* the aqueous cleavage of the Si-O bond of Si(C2H5)(OH)2-OSiH3 (a cluster model of a low-k film or a silane's monolayer) by HF2⁻, 3 further explicit waters, etchant at 1 mol/L, associative path: ωB97M-V/SMD//B3LYP-D4 (remark: this method missed its lab check) electronic energy of the reactant complex relative to the separated reactants -47.0 kJ/mol, electronic energy of the first transition state relative to the separated reactants (Si-F forms) -15.9 kJ/mol, electronic energy of the intermediate relative to the separated reactants (adduct) -25.7 kJ/mol, electronic energy of the second transition state relative to the separated reactants (Si-O breaks and H transfer) -14.9 kJ/mol, electronic energy of the product complex relative to the separated reactants -57.3 kJ/mol
* splitting of SiH3-OH at its Si-O bond by HF2⁻ dissolved in water, 3 added explicit waters, c(etchant) = 1 mol/L, along the associative path: ωB97M-V/SMD//B3LYP-D4 (remark: this method missed its lab check) electronic energy of the reactant complex relative to the separated reactants -32.5 kJ/mol, electronic energy of the first transition state relative to the separated reactants (Si-F forms and 2 H transfers) -1.1 kJ/mol, electronic energy of the first intermediate relative to the separated reactants (adduct) -23.8 kJ/mol, electronic energy of the second transition state relative to the separated reactants (2 H transfers) -11.2 kJ/mol, electronic energy of the second intermediate relative to the separated reactants (adduct) -45.5 kJ/mol, electronic energy of the product complex relative to the separated reactants -67.3 kJ/mol